Simulation summary

HZO (HfZrO4) in P-4m2, neutral vacant O site (next to 2 Hf), vs. pure elements, 24 atoms/cell; AM05 (remark: doubtful: it includes the strain energy of another functional's geometry); defect formation energy: 6.4 eV
LaB4C2 in Amm2, neutral vacant B site (8-fold site), vs. pure elements, 28 atoms/cell; PET-MAD-S 1.6 (machine-learned potential); defect formation energy: 1.0 eV
titanium (Ti) in P6/mmm, neutral lattice vacancy (14-fold site), vs. pure elements, 36 atoms/cell; PET-OMat-S (machine-learned potential); defect formation energy: 2.8 eV
Sc2O2S in P63/mmc, neutral S interstitial, 30-atom cell, from the pure elements; LAK (remark: doubtful: it includes the strain energy of another functional's geometry); defect formation energy: 5.0 eV